Sn3Ge2Si(100) surface in #119, hydrogen-terminated film, 8.6 Å thick / r2SCAN meta-GGA / ionisation energy 4.64 eV
zirconium cobalt phosphide (ZrCo2P2) in #164, (11-20) face, film 5.4 angstroms in thickness / HSE06 hybrid DFT (remark: doubtful: it includes the strain energy of another functional's geometry) / surface energy γ 1.99 J m-2
ordered Cd0.5Hg0.5S0.5Se0.5 in #156 / SG4 / elastic stiffness coefficient c33 85.46 GPa / elastic stiffness coefficient c44 12.18 GPa / Poisson's ratio νH in the Hill approximation 0.380
Zr6VGa2, (10-10) film, about 13 Å thick (on the ordered crystal's own axes), with In for the outermost Ga / HISS / calculated E_gap 0.00 eV